Simulation summary

| formula | system | theory | remark | Bader charge of O (with the core hole, counting its charge) [e] |
|---|---|---|---|---|
| bare hexagonal La2O3(0001) | surface O atom (bonded to 3 La, and to Si of the adsorbate; 0.6 Å above the adsorbate-free surface's top heavy atom) beside reacted SiHCl3 (split into Cl2HSi (on La and O) and Cl (on La)), coverage 0.83 per nm² | r2SCAN on r2SCAN+rVV10 geometries | other products may be lower; a little less sure, as it converged slowly | -0.91 |